DFT results

DFT (r2SCAN) run on NaMnO2 in P2/c (remark: doubtful: it includes the strain energy of another functional's geometry) finished: formation energy per atom = -2.12 eV per atom
DFT (r2SCAN) run on Ga1 Mo2 Si1 in P63/mmc finished: V/N = 16.1 Å3/atom